compound & space group & system & functional & result \\
\hline
monoclinic C$_{6}$Cl$_{4}$S$_{4}$ & P2$_{1}$/c, monoclinic & - & r2SCAN+D3(BJ) & shortest distance from S to its first shell of neighbours 1.744 Å; longest distance from S to its first shell of neighbours 1.759 Å \\
orthorhombic Cu$_{2}$HgPbS$_{2}$Te$_{2}$ & Fmm2, orthorhombic & lattice fixed to that of Cu$_{2}$HgGeS$_{2}$Te$_{2}$ & HSE06 & calculated band gap 0.0 eV \\
tetragonal NbZn$_{2}$ & I4/mmm, tetragonal & - & LDA & lowest optical phonon at the zone centre (negative if imaginary) 168.1 cm⁻¹ \\
orthorhombic SnTiVN$_{4}$ & Cmc2$_{1}$, orthorhombic & - & r2SCAN+SOC & volume 10 Å³ per atom \\